First-principles data

When a free-standing HfO$_{2}$ slab (parent phase: polar orthorhombic Pca21, orientation: (001), cation layers: 8) (polar axis c, each side gains 2 H$_{2}$O for every 26 Å² cell, face names follow the film's polarization when cut) is calculated with HSE06 on r2SCAN+rVV10 geometries (remark: not checked against measurements; the film left that phase as it relaxed, and what it became depends on the search), the slab energy in excess of the bulk crystal and free H$_{2}$O at 0 K, divided by the total area of both surfaces is -0.186 J/m^2 and the energy above the monoclinic bulk (space group P21/c), with H$_{2}$O referenced to the free molecule at 0 K is 34.5 meV per cation.
We ran transition-state theory on HSE06-D3(BJ)//r2SCAN+rVV10 on (dimethylamino)trimethylsilane adsorbed on H/4H-SiC(0001) (one H on every first-layer Si) (cell footprint 0.98 nm²) (remark: not checked against measurements; on the hexagonally stacked one of this polytype's two terraces) and found that its log10 of the rate coefficient for molecular desorption in s⁻¹ at 150 °C is 11.2, its log10 of the rate coefficient for molecular desorption in s⁻¹ at 250 °C is 12.2 and its log10 of the rate coefficient for molecular desorption in s⁻¹ at 350 °C is 12.9.
When an ordered alloy with C on 1 of 32 Si sites in Si [Fd-3m] (neutral Si31C cell of symmetry I-43m, in tension along [111], other stresses relaxed) is calculated with r2SCAN, the d(Si–C) of the most stretched bond at tensile strain ε = 12.5% is 2.297 angstrom and the d(Si–C) of the most stretched bond at tensile strain ε = 12.8% is 2.407 angstrom.
When a Ti interstitial in sphalerite TeZn is calculated with r2SCAN+rVV10, the nearest-neighbor Ti-Zn distance (charge state +2) is 2.79 angstrom and the nearest-neighbor Ti-Zn distance (charge state +1) is 2.76 angstrom.
We ran DD-PBE0 on HSE06 geometries on Cr on Ga's site in InGaZnO4 [P2/m] (Ga and Zn ordered in rows, charge +1, spin 1, about Cs symmetry, nucleus: Cr with 5 O at 1.75 to 2.09 Å, part of the defect and with the most spin) and found that its Voronoi atomic spin population ρ is 1.944 electrons.
When InAs (F-43m) with Cd on 1.56% of the In sites (2.8×10²⁰ cm⁻³) (periodic array of neutral dopants, at the undoped r2SCAN+rVV10 lattice, no spin-orbit coupling) is calculated with LAK on r2SCAN geometries (remark: not checked against measurements), the Fermi level position below the VBM in a rigid-band model of the undoped host with the same number of holes is 0.111 eV and the N(E$_{F}$) of the undoped host with rigid bands at the same hole concentration is 3.8e+21 per eV per cm³.
We ran LDA on RP-phase Sr$_{2}$TiO$_{4}$ co-doped with 2 La and 2 Na at the Sr site per 4 f.u. (lowest arrangement found, stress-free, space group Cmm2, the ideal Ruddlesden-Popper cell's axes a ≤ b, single domain at 0 K and fixed strain) (remark: the same calculation in r2SCAN+rVV10 missed its lab check) and found that its isotropic average of the static dielectric tensor is 34.9, its static relative permittivity along the a axis is 44.6, its static κ along the b axis is 43.3 and its static permittivity ε$_{c}$ is 16.9.
We ran HSE06 on a substitutional Ga impurity at the Te site in α-O$_{2}$Te (remark: a lower state may be missing; the carriers may be the host's own; a charge may not be stable; the host's gap may be too narrow) and found that its (3−/−) CTL above the VBM is 3.68 eV and its (3−/−) CTL below the CBM is 0.52 eV.
When an O atom (bonded to 2 In and 2 Ga; 3.47 Å from the defect) at an O vacancy holding one H (charge -1; as H on metal; the missing O was bonded to 1 In, 2 Ga and 1 Zn; nearest metals Ga at 1.8 Å, In at 2.0 Å, In at 2.2 Å, Zn at 2.5 Å and In at 3.2 Å) in amorphous In-Ga-Zn oxide (In:Ga:Zn = 1:2:1) is calculated with r2SCAN (remark: such values missed their lab check; a learned potential made the glass; the structure isn't a minimum in HSE06; metals trap two of the electrons, and in HSE06 such forms are almost never as stable as charge +1; the sign means little, as η is near 1), the ¹⁷O QCC (C_Q) is 2.82 MHz and the quadrupolar asymmetry parameter η$_{Q}$ is 0.92.
We ran DD-RSH-CAM on a W interstitial in HfO$_{4}$Zr [P-1, #2] (atomically ordered alloy) (remark: a lower state may be missing; this method missed its lab check on levels) and found that its no-phonon line energy for electron trapping by the defect in charge state +4 is 3.48 eV, its reorganization energy for electron capture by the q = +4 defect is 0.97 eV, its average phonon energy for electron capture in charge state +4 is 68 meV, its lower limit on the Huang–Rhys factor for electron capture by a center of charge +4 is 14.1, its classical electron capture barrier for charge state +4 is 1.63 eV and its PL peak position for radiative electron capture by the +4 charge state is 2.51 eV.
We ran PBEsol ΔSCF on r2SCAN+rVV10 geometries on a C atom (bonded to 2 H, O and C) of intact adsorbed EtOH on Ge(100)-p(2×2) (clean, buckled dimers) (adsorption density 0.78 nm⁻²) (remark: not checked against measurements; less sure, as electrons probably drifted into a level that the hole pulls down) and found that its core-level C 1s binding-energy shift (relative to C bonded to 2 H, O and C in gaseous EtOH) is -0.70 eV.
We ran r2SCAN-D4//ωB97X-D3(BJ) on the gas-phase dissociation n-C5H12 → CH3CH2CHCH2CH3 + H (parent molecule: pentane) (remark: not checked against measurements) and found that its bond dissociation energy at 0 K is 3.92 eV.